Simulation summary

ordered Hg0.5Zn0.5Te (space group P3m1, No. 156), uniaxial strain ∥ [0001]: +1% | PBEsol | mean lateral strain ε_lat -0.272 %
MoTiC2 (space group R-3m, No. 166), uniaxial strain ∥ [0001]: -1.2% | r2SCAN | mean lateral strain ε_lat 0.283 %
Ni8CoFe2Mn (space group P4/mmm, No. 123), uniaxial strain ∥ [001]: -1.5% | PBE | mean lateral strain ε_lat 0.565 %
Ruddlesden–Popper V2Sr3O7 (space group I4/mmm, No. 139), uniaxial strain ∥ [001]: +2% | PBEsol | mean lateral strain ε_lat -0.438 %
Ge3Sn2C3 (space group P3m1), +2.4% uniaxial strain along [0001] | rev-vdW-DF2 | mean lateral strain ε_lat -0.047 %
ordered TaAs0.5P0.5 (space group P-6m2, No. 187), uniaxial strain ∥ [11-20]: +3% | PBEsol | mean lateral strain ε_lat -0.797 %
scandium aluminate (space group R3c, No. 161), uniaxial strain ∥ [11-20]: +3.6% | PBE | mean lateral strain ε_lat -1.020 %
TiVO4 (space group P-421m), +1% uniaxial strain along [110] | PBEsol | mean lateral strain ε_lat -0.136 %
t-tellurium, uniaxial strain ∥ [0001]: +1.2% | PBE+D3(BJ) | mean lateral strain ε_lat -0.585 %
WNbTe4 (space group P-6m2, No. 187), uniaxial strain ∥ [1-100]: -1% | rev-vdW-DF2 | mean lateral strain ε_lat 0.279 %
MnReYbSb2 (space group P3m1, No. 156), uniaxial strain ∥ [0001]: -0.75% | PBE | mean lateral strain ε_lat 0.327 %
CdPbSSe (space group R3m, No. 160), uniaxial strain ∥ [0001]: +2% | PBEsol | mean lateral strain ε_lat -0.691 %
wurtzite aluminum arsenide, uniaxial strain ∥ [1-100]: +1.5% | LDA | mean lateral strain ε_lat -0.376 %
ordered GaTe0.5Se0.5 (space group P-3m1, No. 164), uniaxial strain ∥ [1-100]: +0.75% | PBE+D3(BJ) | mean lateral strain ε_lat -0.169 %
alpha-quartz silicon dioxide, uniaxial strain ∥ [0001]: -1.2% | PBE | mean lateral strain ε_lat 0.123 %
Sn2GePb5 (space group P3m1, No. 156), uniaxial strain ∥ [0001]: -1.5% | PBEsol | mean lateral strain ε_lat 0.401 %
Au5Bi (space group R32), +0.8% uniaxial strain along [1-100] | PBE | mean lateral strain ε_lat -0.421 %
NbZrC2 (space group R-3m, No. 166), uniaxial strain ∥ [0001]: -1.5% | PBE | mean lateral strain ε_lat 0.364 %
wurtzite indium(III) nitride (space group P6_3mc, No. 186), uniaxial strain ∥ [0001]: +0.8% | PBEsol | mean lateral strain ε_lat -0.217 %
MnCuSb (space group I-4m2, No. 119), uniaxial strain ∥ [110]: +2% | PBEsol | mean lateral strain ε_lat -0.787 %
tetragonal tungsten(VI) oxide (space group P4/ncc, No. 130), uniaxial strain ∥ [110]: -3% | PBEsol | mean lateral strain ε_lat -0.443 %
Nb2CN (space group P3m1, No. 156), uniaxial strain ∥ [1-100]: +2.4% | PBEsol | mean lateral strain ε_lat -1.035 %
ZrRbCsF6 (space group P-3m1, No. 164), uniaxial strain ∥ [1-100]: +1.5% | r2SCAN | mean lateral strain ε_lat -0.482 %
AlZr2Ti (space group R-3m, No. 166), uniaxial strain ∥ [11-20]: -1.6% | PBE | mean lateral strain ε_lat 0.721 %
ordered W0.5Mo0.5S2 (space group R3m, No. 160), uniaxial strain ∥ [11-20]: +2% | PBE+D3(BJ) | mean lateral strain ε_lat -0.430 %
ordered Sn0.0625Ge0.5625Si0.375 (space group P3m1, No. 156), uniaxial strain ∥ [0001]: +0.5% | PBE | mean lateral strain ε_lat -0.098 %
ScGe2SbTe5 (space group P3m1, No. 156), uniaxial strain ∥ [1-100]: +0.8% | rev-vdW-DF2 | mean lateral strain ε_lat -0.219 %
Hf4ZrC4O (space group R3m), -0.8% uniaxial strain along [1-100] | PBE | mean lateral strain ε_lat 0.172 %
Cr3O (space group P-31c), -1.2% uniaxial strain along [0001] | PBEsol (remark: doubtful) | mean lateral strain ε_lat 0.521 %
MoVS4 (space group P-6m2), +1% uniaxial strain along [1-100] | rev-vdW-DF2 | mean lateral strain ε_lat -0.199 %
27R-silicon carbide, uniaxial strain ∥ [1-100]: -0.75% | PBE | mean lateral strain ε_lat 0.108 %
ordered In0.5Al0.5N (space group P3m1, No. 156), uniaxial strain ∥ [0001]: +1% | PBE | mean lateral strain ε_lat -0.250 %